Calculations on the reaction [C4H9S]* + Zr(NMe2)4 → NMe2* + [C4H9S]Zr(NMe2)3 (Zr(NMe2)4 = tetrakis(dimethylamido)zirconium) at a full inhibitor layer of butanethiol (bound by BuSH → C4H9S* + ½ H2; 6.1 per nm²), less one molecule per cell, on bare Cu(111) (1.48 nm² cell, gas at 10 Pa) with transition-state theory on rev-vdW-DF2//r2SCAN+rVV10 (remark: not checked against measurements; a higher saddle may lie on the way; a surface atom is drawn up, over an unknown barrier; an inhibitor lifts off the surface, over an unknown barrier; from a constrained structure, not a true saddle; the true top may be higher; with estimated vibrations) yield a log10 of the forward rate constant from the adsorbed state (s⁻¹) at 250 °C of -14.1.
With transition-state theory on rev-vdW-DF2//r2SCAN+rVV10, we obtain for the reaction Hf(NMe2)4 → Hf(NMe2)3* + NMe2* (Hf(NMe2)4 = tetrakis(dimethylamido)hafnium) at a full inhibitor layer of butylphosphonic acid (bound by BuPO3H2 → PC4H10O3* + ½ H2; 5.9 per nm²), less one molecule per cell, on bare Mo(110) (1.54 nm² cell, gas at 10 Pa) (remark: not checked against measurements; a structure isn't fully relaxed; a surface atom is drawn up, over an unknown barrier; from a constrained structure, not a true saddle; the inhibitors move aside, over an unknown barrier; the reference layer relaxed to a lower form; with estimated vibrations) a log10 of the forward rate constant from the adsorbed state (s⁻¹) at 250 °C of -83.3.
With transition-state theory on optB88-vdW//r2SCAN+rVV10, we obtain for the reaction Si-H* + MoOF4 → Si-(MoOF4·H)* on Si(100)-(2×1):H with one H per dimer atom (1.18 nm² periodic slab, gas held at 10 Pa) (remark: r2SCAN+rVV10 missed its lab check on sticking probabilities; an electron probably moves on adsorption; with estimated vibrations) a log10 of the forward rate constant from the adsorbed state (s⁻¹) at 250 °C of 2.8.
With transition-state theory on rev-vdW-DF2//r2SCAN+rVV10, we obtain for the reaction Mo(MeCp)(CO)2(NO) → O* + C8H7MoNO2* (Mo(MeCp)(CO)2(NO) = dicarbonyl(methylcyclopentadienyl)(nitrosyl)molybdenum) at a full inhibitor layer of (dimethylamino)trimethylsilane (bound by SiMe3(NMe2) → SiC5H14N* + ½ H2; 2.0 per nm²) on clean W(110) (1.48 nm² periodic slab, gas held at 10 Pa) (remark: not checked against measurements; from a constrained structure, not a true saddle; the inhibitors move aside, over an unknown barrier; the top may be a constrained point on the way into the layer; with estimated vibrations) a log10 of the forward rate constant from the adsorbed state (s⁻¹) at 250 °C of 3.7.